Computed values

Task: estimate the rev-vdW-DF2 result for the band of the O-H stretch of weakly hydrogen-bonded OH bonded to Hf and Si (one mode per cell) at the reacting site after the step O-HfI3* + NH3 → O-HfI2(NH2)* + HI (earlier: HfI4 binds at O-H and loses I as HI) on α-cristobalite SiO2(101) surface with 4.9 single silanol groups per nm² (in-plane cell area of 1.6 nm²) (remark: not checked against measurements; the product may have lower forms).
Answer: infrared intensity (per cell, field normal to the surface) 19 km/mol